Computed values

[transition-state theory on ωB97M-V//r2SCAN+rVV10] amorphous Si3N4 surface with 4.3 NH2 nm⁻² and 4.3 NH nm⁻², reaction N-H* + HfCp(NMe2)3 → N-Hf(C5H5)(NMe2)2* + HNMe2 (HfCp(NMe2)3 = (cyclopentadienyl)tris(dimethylamido)hafnium) at a full inhibitor layer of butyltrihydroxysilane (bound by Si(nBu)(OH)3 + NH2* → SiC4H11O3* + NH3; 3.4 per nm²), 1.16 nm² cell, gas at 10 Pa (remark: not checked against measurements; from a constrained structure, not a true saddle; its edge-sharing tetrahedra may be unusually reactive; one patch of a glass that a learned potential made; the slab has a lower form; with estimated vibrations): log10 of the rate constant from the adsorbed state in s⁻¹ at 250 °C = -54.1
[transition-state theory on rev-vdW-DF2//r2SCAN+rVV10] clean Ru(0001), reaction HfCp2Me2 → C12H15Hf* + H* (by C-H scission; HfCp2Me2 = bis(cyclopentadienyl)dimethylhafnium), 1.01 nm² cell, gas at 10 Pa (remark: this method missed its lab check on sticking probabilities; a lower path may exist; with estimated vibrations): log10 of the rate constant from the adsorbed state in s⁻¹ at 250 °C = 7.2
[transition-state theory on rev-vdW-DF2//r2SCAN+rVV10] clean W(110), reaction [C5H14NSi]* + TaCl5 → Cl* + [C5H14NSi]TaCl4* at a full inhibitor layer of (dimethylamino)trimethylsilane (bound by SiMe3(NMe2) → SiC5H14N* + ½ H2; 2.0 per nm²), 1.48 nm² cell, gas at 10 Pa (remark: not checked against measurements; an unconfirmed saddle; its electronic state is in doubt; with estimated vibrations): log10 of the rate constant from the adsorbed state in s⁻¹ at 400 °C = 7.5
[transition-state theory on rev-vdW-DF2//r2SCAN+rVV10] bare Mo(110), reaction [C5H14NSi]* + HfCl4 → Cl* + [C5H14NSi]HfCl3* at a full inhibitor layer of (dimethylamino)trimethylsilane (bound by SiMe3(NMe2) → SiC5H14N* + ½ H2; 2.0 per nm²), 1.54 nm² cell, gas at 10 Pa (remark: not checked against measurements; with estimated vibrations): log10 of the rate constant from the adsorbed state in s⁻¹ at 250 °C = 3.5
[transition-state theory on ωB97M-V//r2SCAN+rVV10] amorphous WO3 with 4.1 × 10¹⁴ OH/cm² (model of W native oxide), reaction O-H* + MoOCl4 → O-MoCl4(OH)*, 1.46 nm² cell, gas at 10 Pa (remark: r2SCAN+rVV10 missed its lab check on sticking probabilities; one patch of a glass that a learned potential made; other bonds change too; the saddle may be that of another motion; with estimated vibrations): log10 of the rate constant from the adsorbed state in s⁻¹ at 250 °C = 0.3
[transition-state theory on rev-vdW-DF2//r2SCAN+rVV10] dehydrated a-SiO2 (1.4 free OH nm⁻², strained and exposed Si), reaction Ru(tmm)(CO)3 → Ru(tmm)(CO)2* + CO (Ru(tmm)(CO)3 = tricarbonyl(trimethylenemethane)ruthenium) at a full inhibitor layer of aniline (bound by aniline → C6H6N* + H*; 1.4 per nm²), less one molecule per cell,, 1.45 nm² cell, gas at 10 Pa (remark: not checked against measurements; an unconfirmed saddle; one patch of a glass that a learned potential made; the slab has a lower form; with estimated vibrations): log10 of the rate constant from the adsorbed state in s⁻¹ at 250 °C = -4.0
[transition-state theory on HSE06-D3(BJ)//r2SCAN+rVV10] amorphous Al2O3 with 7.2 OH per 100 Å² of surface, reaction O-H* + MoO2Cl2 → O-MoO2Cl* + HCl at a full inhibitor layer of butyltrihydroxysilane (bound by Si(nBu)(OH)3 + OH* → SiC4H11O3* + H2O; 3.6 per nm²), 1.11 nm² cell, gas at 10 Pa (remark: not checked against measurements; from a constrained structure, not a true saddle; one patch of a glass that a learned potential made; the slab has a lower form; with estimated vibrations): log10 of the rate constant from the adsorbed state in s⁻¹ at 400 °C = 5.0
[transition-state theory on optB88-vdW//r2SCAN+rVV10] amorphous HfO2 with 6.7 OH per 100 Å² of surface, reaction [C5H7O2]* + Ru(EtCp)2 → EtCp* + [C5H7O2]Ru(EtCp)* (Ru(EtCp)2 = bis(ethylcyclopentadienyl)ruthenium) at a full inhibitor layer of acetylacetone (enol) (bound by Hacac + OH* → C5H7O2* + H2O; 3.3 per nm²), less one molecule per cell,, 1.19 nm² cell, gas at 10 Pa (remark: not checked against measurements; crowded by its periodic images; from a constrained structure, not a true saddle; one patch of a glass that a learned potential made; with estimated vibrations): log10 of the rate constant from the adsorbed state in s⁻¹ at 250 °C = -34.7
[transition-state theory on rev-vdW-DF2//r2SCAN+rVV10] Si(100) (2×1) reconstructed surface with every dimer atom capped by one Cl, reaction Cl* + Si2H6 → SiH3* + SiH3Cl, 1.18 nm² cell, gas at 10 Pa (remark: this method missed its lab check on sticking probabilities; a higher saddle may lie on the way; a lower, reacted state exists; the saddle covers only part of the step; with estimated vibrations): log10 of the rate constant from the adsorbed state in s⁻¹ at 250 °C = -10.5
[transition-state theory on HSE06-D3(BJ)//r2SCAN+rVV10] hydroxylated m-ZrO2(-111) slab carrying 4.5 bridging OH per nm², reaction O-H* + MoCl5 → O-MoCl4* + HCl at a full inhibitor layer of trimethoxy(propyl)silane (bound by Si(nPr)(OMe)3 + H* → SiC5H13O2* + CH4O; 2.3 per nm²), 1.33 nm² cell, gas at 10 Pa (remark: not checked against measurements; a higher saddle may lie on the way; from a constrained structure, not a true saddle; with estimated vibrations): log10 of the rate constant from the adsorbed state in s⁻¹ at 400 °C = -9.7
[transition-state theory on rev-vdW-DF2//r2SCAN+rVV10] amorphous MoO3 with 4.1 × 10¹⁴ OH/cm² (model of Mo native oxide), reaction Hf(NO3)4 → Hf(NO3)3* + NO3*, 1.46 nm² cell, gas at 10 Pa (remark: this method missed its lab check on sticking probabilities; a higher saddle may lie on the way; an unconfirmed saddle; an upper limit; one patch of a glass that a learned potential made; with estimated vibrations): log10 of the rate constant from the adsorbed state in s⁻¹ at 250 °C = 2.2
[transition-state theory on optB88-vdW//r2SCAN+rVV10] TiN(100) (clean surface), reaction [CH3S]* + MoCl5 → Cl* + [CH3S]MoCl4 at a full inhibitor layer of methanethiol (bound by MeSH → CH3S* + ½ H2; 6.2 per nm²), 1.78 nm² cell, gas at 10 Pa (remark: not checked against measurements; from a constrained structure, not a true saddle; its electronic state is in doubt; the adsorbed precursor is ionized, so this holds only at about one per cell; with estimated vibrations): log10 of the rate constant from the adsorbed state in s⁻¹ at 400 °C = 3.4
[transition-state theory on rev-vdW-DF2//r2SCAN+rVV10] amorphous TiO2 with 4.1 OH per 100 Å² of surface, reaction O-[C3H9Si]* + MoO2Cl2 → O-MoOCl2(O[C3H9Si])* at a full inhibitor layer of (dimethylamino)trimethylsilane (bound by SiMe3(NMe2) + H* → SiC3H9* + C2H7N; 3.4 per nm²), less one molecule per cell,, 1.46 nm² cell, gas at 10 Pa (remark: not checked against measurements; one patch of a glass that a learned potential made; with estimated vibrations): log10 of the rate constant from the adsorbed state in s⁻¹ at 400 °C = 1.3
[transition-state theory on rev-vdW-DF2//r2SCAN+rVV10] bare Cu(111), reaction [C5HF6O2]* + Hf(NMe2)4 → NMe2* + [C5HF6O2]Hf(NMe2)3* (Hf(NMe2)4 = tetrakis(dimethylamido)hafnium) at a full inhibitor layer of hexafluoroacetylacetone (enol) (bound by Hhfac → C5HO2F6* + ½ H2; 2.7 per nm²), 1.48 nm² cell, gas at 10 Pa (remark: not checked against measurements; from a constrained structure, not a true saddle; with estimated vibrations): log10 of the rate constant from the adsorbed state in s⁻¹ at 250 °C = -6.9